Computed values

Within PET-MAD-S 1.6 (machine-learned potential), Pt at the Zn position (6-fold site) in cubic Zn₃Hf₃N in Fd-3m, No. 227 (1 in 12) is found to have a substitution energy E_sub of -1.54 eV. Within PET-OMat-S (machine-learned potential), Au at the Te position (site 3 of 3) in monoclinic arsenic tritelluride (1 in 18) (remark: doubtful: it includes the strain energy of another functional's geometry) is found to have a substitution energy E_sub of 0.83 eV. Within r2SCAN, Zn at the Ni position in hexagonal barium nickelate (BaNiO₃) in P6₃mc, No. 186 (1 in 6) (remark: doubtful: it includes the strain energy of another functional's geometry) is found to have a substitution energy E_sub of 2.03 eV. Within HSE06, Si at the P position (site 1 of 2) in monoclinic SnPSe₃ in Pc, No. 7 (1 in 8) (remark: doubtful: this method may have relaxed the cell to another structure than the given one) is found to have a substitution energy E_sub of -0.03 eV. S at the Te position (site 1 of 2) in rhombohedral Y₈BTe₄Se₃ in R-3m, No. 166 (1 in 8) was studied in PET-OMat-S (machine-learned potential), where its substitution energy E_sub equals -0.05 eV. Within r2SCAN, Mn at the Bi position in tetragonal BiSc₄Te₃ in I4/mmm, No. 139 (1 in 4) is found to have a substitution energy E_sub of 2.07 eV. Within MACE-MPA-0 (machine-learned potential), Sb at the Ta position (site 1 of 2) in hexagonal PbTa₃S₆ in P6₃/mcm, No. 193 (1 in 12) is found to have a substitution energy E_sub of 4.47 eV. Cd at the Sc position (14-fold site) in tetragonal AgSc₃Mg₄ in P4/mmm, No. 123 (1 in 12) was studied in PBEsol, where its substitution energy E_sub equals -0.20 eV. Se at the Br position (site 1 of 2) in monoclinic Li₂BrI in Cm, No. 8 (1 in 12) was studied in MACE-MPA-0 (machine-learned potential), where its substitution energy E_sub equals 2.12 eV. Within PBEsol, Te at the Br position in a sheet of Sc₂O₂ClBr (1 in 4) is found to have a substitution energy E_sub of 3.03 eV. Se at the S position in rhombohedral IrSF in R3m, No. 160 (1 in 16) was studied in rVV10, where its substitution energy E_sub equals 0.54 eV. Within PBEsol, Nb at the Sc position (next to 4 Ga, 3 Pd and 1 Rh) in rhombohedral Ga₂PdRhSc₄ in R-3m, No. 166 (1 in 16) is found to have a substitution energy E_sub of 1.27 eV.